crystal; symmetry; theory; remark; E_f [eV atom⁻¹]
Al3In5PSb7; Pmm2; DFT-PBEsol; -; -0.1
ordered W0.25Mo0.75; P2_1/m; PET-OMat-S (machine-learned potential); -; 0.3
O2SnV; R-3m; RPA@r²SCAN; doubtful: it includes the strain energy of another functional's geometry; -1.8
Nb3Pd2Ti3; R32; DFT-r2SCAN; -; -0.3
Cd2MgS2Se; Imm2; DFT-PBEsol; -; -0.8
AlCo4Mo2Ta; P-4m2; DFT-r2SCAN; -; 0.2
Al4AsGaP4; R3m; DFT-PBEsol; -; -0.5
Ti3CrCN; Amm2; vdW-DF2; doubtful: it includes the strain energy of another functional's geometry; -0.8
Ga2InLa6; P-62m; DFT-r2SCAN; -; -0.5
Cd3Hg5Se4Te4; R3m; PET-OMat-S (machine-learned potential); -; -0.3
C4H9Cl2F3O3PSSb; P2_1/c; r²SCAN+D3(BJ)-ATM; doubtful: the cell isn't fully relaxed; -0.8
Hf2LuNbO8; I-4m2; DFT-r2SCAN; -; -3.3
La3MnSb5; P63/mcm; DFT-HSE06; doubtful: it includes the strain energy of another functional's geometry; -1.0
FeGa2Pt; P4/mmm; DFT-r2SCAN; doubtful: it relaxed to a cell whose proportions differ from the given one's by over 8%; -0.3
CoNiSn4; I422; DFT-HSE06; doubtful: it includes the strain energy of another functional's geometry; 0.0
AuGa3As2Se2; P-4m2; TM; -; -0.2